Compound  Symmetry  System  Functional  Remark  Result
CoSi2  Fm-3m  free-standing [110] NW (diameter 1.32 nm), 41 atoms per unit cell, composition Co14Si27  r²SCAN  magnetic here, unlike the bulk, perhaps spuriously  average bond length change upon relaxation from the ideal cut -1.3 %; maximum internuclear distance across the wire 12.3 Å
gas-phase dissociative ionization e⁻ + GaMe2(CH2Ph) → GaMe(CH2Ph) + CH3⁺ + 2 e⁻  -  -  B2GP-PLYP-D3(BJ)//ωB97X-D3(BJ)  not checked against measurements  Eth (thermochemical, 0 K) 12.92 eV
polar orthorhombic (Pca21) ZrO2 with Er on 6.25% of the cation sites and compensating vacancies on 1.56% of the O sites  -  (001) film, equibiaxial strain -2%, one SQS realization, cell contents Zr30Er2O63  r²SCAN  not checked against measurements  direction-averaged clamped-strain static permittivity 24.4; film k value (static, out-of-plane, fixed strain) 28.2; average ion-clamped dielectric constant ε∞ 4.96; static dielectric constant along the long a axis at fixed strain 20.3; static dielectric constant along b at fixed strain 24.6; polar-axis (c) static dielectric constant, strain-clamped 28.2
polar orthorhombic (Pca21) Hf0.5Zr0.5O2 with La on 12.5% of the cation sites and compensating vacancies on 3.12% of the O sites  -  single-domain (111) epitaxial film at 0% in-plane biaxial strain, single Hf14Zr14La4O62 SQS, 1 ∥ long axis, 3 ∥ polarization defined relative to the fluorite phase  PBEsol  not checked against measurements  elastic constant C11 300 GPa; elastic constant C22 341 GPa; elastic constant C33 358 GPa; elastic constant C23 128 GPa; elastic constant C13 113 GPa; elastic constant C12 120 GPa